Simulation summary

When the (102) surface of CoSi3P3 (P21) (ending in Si over P, from the bulk band edges) is calculated with HSE06, the ionization energy is 6.10 eV.